First-principles data

r2SCAN meta-GGA predicts that the (V_Si + Sc_Si) complex in 4H-SiC (both on k sites of Si, spin moment 2 μB in charge state -1 and 3 μB in charge state -2, metastable in charge state -2) (remark: the same atoms are lower as another defect; the spin is unsure; a lower electronic state was found; the pair isn't bound at some charges; one vibration describes it poorly; such values missed their lab check) has a Huang Rhys factor (charge -1, from the geometry of charge -2) of 13, an effective phonon energy (charge -1, along the -1/-2 configuration coordinate) of 20 meV, a Huang Rhys factor (charge -2, from the geometry of charge -1) of 45 and an effective phonon energy (charge -2, along the -1/-2 configuration coordinate) of 38 meV.
HSE06 hybrid DFT gives the (Zr_Si + Ga_Si) complex in α-quartz SiO2 in P3221 (spin-polarized, total moment 2 μB at charge state +1 and 1 μB at charge state 0, not the lowest-energy structure but a metastable one at charge state 0) (remark: it has rearranged away from the named sites; the same atoms are lower as another defect; one vibration describes it poorly; from an extrapolated curve; such values missed their lab check) a Huang Rhys factor (charge +1, from the geometry of charge 0) of 59.
r2SCAN meta-GGA gives the (V_Zr + V_O) complex in ordered Hf0.5Zr0.5O2 in Pc (O position, neighbour shell 2 Hf + 2 Zr averaging 2.19 Å, spin moment 0 μB at q = +2, 1 μB at q = +1, metastable at q = +1) (remark: a lower electronic state was found; one vibration describes it poorly; such values missed their lab check) a Huang Rhys factor (charge +2, from the geometry of charge +1) of 21, an effective phonon energy (charge +2, along the +2/+1 configuration coordinate) of 71 meV and an effective phonon energy (charge +1, along the +2/+1 configuration coordinate) of 30 meV.
HSE06 hybrid DFT gives As_O in wurtzite ZnO in P63mc (spin-polarized, total moment 0 μB at charge state +5 and 1 μB at charge state +4, not the lowest-energy structure but a metastable one at charge state +5) (remark: it has rearranged away from the named sites; one charge is never the lowest (negative U); the same atoms are lower as another defect; an unsure charge correction; one vibration describes it poorly; such values missed their lab check) a Huang Rhys factor (charge +5, from the geometry of charge +4) of 60, an effective phonon energy (charge +5, along the +5/+4 configuration coordinate) of 37 meV and an effective phonon energy (charge +4, along the +5/+4 configuration coordinate) of 17 meV.
HSE06 hybrid DFT gives Al_B in h-BN in P63/mmc (total spin moment of 0 μB in the 0 charge state and 1 μB in the -1 charge state) (remark: one charge is never the lowest (negative U); one vibration describes it poorly; such values missed their lab check) a Huang Rhys factor (charge 0, from the geometry of charge -1) of 69, an effective phonon energy (charge 0, along the 0/-1 configuration coordinate) of 26 meV, an effective phonon energy (charge -1, along the 0/-1 configuration coordinate) of 24 meV and an emission width at 0 K (hole capture at charge -1) of 0.54 eV.
r2SCAN meta-GGA predicts that F on O's site in wurtzite BeO in P63mc (net spin 1 μB at charge -2 and 0 μB at charge -3, in a metastable form at charge -2) (remark: it has rearranged away from the named sites; one charge is never the lowest (negative U); one vibration describes it poorly; such values missed their lab check) has a Huang Rhys factor (charge -2, from the geometry of charge -3) of 42, an effective phonon energy (charge -2, along the -2/-3 configuration coordinate) of 48 meV, a Huang Rhys factor (charge -3, from the geometry of charge -2) of 35, an effective phonon energy (charge -3, along the -2/-3 configuration coordinate) of 47 meV and an emission width at 0 K (hole capture at charge -3) of 0.64 eV.
HISS predicts that Li on Ga's site next to interstitial F in wurtzite GaN in P63mc (net spin 0 μB at charge -1 and 1 μB at charge -2) (remark: a lower electronic state was found; one vibration describes it poorly; from an extrapolated curve; such values missed their lab check) has a Huang Rhys factor (charge -2, from the geometry of charge -1) of 130.
HSE06 hybrid DFT gives Mg_Ge in hexagonal GeO2 (spin-polarized, total moment 0 μB at charge state 0 and 1 μB at charge state -1, not the lowest-energy structure but a metastable one at charge state 0) (remark: it has rearranged away from the named sites; a lower electronic state was found; one vibration describes it poorly; such values missed their lab check) a Huang Rhys factor (charge 0, from the geometry of charge -1) of 47, an effective phonon energy (charge 0, along the 0/-1 configuration coordinate) of 41 meV and an effective phonon energy (charge -1, along the 0/-1 configuration coordinate) of 20 meV.
HISS gives a vacancy of As next to interstitial H in zinc-blende GaAs in F-43m (net spin 1 μB at charge +1 and 0 μB at charge 0) (remark: one charge is never the lowest (negative U); one vibration describes it poorly; from an extrapolated curve; such values missed their lab check) a Huang Rhys factor (charge +1, from the geometry of charge 0) of 83.
HSE06 hybrid DFT gives the (V_O + N_O) complex in monoclinic Ga2O3 (at O sites with 3 Ga neighbors (average 1.91 Å) and 4 Ga neighbors (average 2.01 Å), spin moment 0 μB in the +1 charge state and 1 μB in the 0 charge state, with the +1 charge state in a metastable structure) (remark: one charge is never the lowest (negative U); one vibration describes it poorly; such values missed their lab check) a Huang Rhys factor (charge +1, from the geometry of charge 0) of 94, an effective phonon energy (charge +1, along the +1/0 configuration coordinate) of 17 meV and an effective phonon energy (charge 0, along the +1/0 configuration coordinate) of 23 meV.
DD-r2SCAN gives F_i in cubic CaF2 (total spin moment of 0 μB in the +1 charge state and 1 μB in the 0 charge state) (remark: the spin is unsure; may be a broken-symmetry spin state; one vibration describes it poorly; from an extrapolated curve; such values missed their lab check) a Huang Rhys factor (charge +1, from the geometry of charge 0) of 92.